Computed values

1. NaYTl2Cl6 (R-3): PBEsol mean electron effective mass 0.65 m_e
2. TlCdSbCl6 (#149): r2SCAN mean electron effective mass 1.18 m_e
3. CsNaHgTe2 (#119): WC mean electron effective mass 0.10 m_e
4. BaCaAs2 (#187): r2SCAN+D4 (remark: doubtful: the gap is so narrow that the bands may be inverted) mean electron effective mass 0.23 m_e
5. Li2SrPH (#63): HSE06 mean electron effective mass 0.78 m_e
6. Na2MgSnSe4 (I-4): mTASK mean electron effective mass 1.55 m_e
7. Be2Ge2PSb3 (C2): HSE06 mean electron effective mass 0.28 m_e
8. Zn12Si5GeO24 (#1): PBEsol mean electron effective mass 0.35 m_e
9. InSb5Se4Te5 (#8), free-standing 2D crystal, 1-layer-thick film: r2SCAN+D3(BJ) (remark: doubtful) mean electron effective mass 0.33 m_e
10. MgBrAt (#12), free-standing 2D crystal, number of layers: 2: HSEsol mean electron effective mass 0.23 m_e
11. SrTiF6 (R-3m): PBEsol mean electron effective mass 4.43 m_e
12. NaLi2AgI4 (#121): SG4 mean electron effective mass 0.31 m_e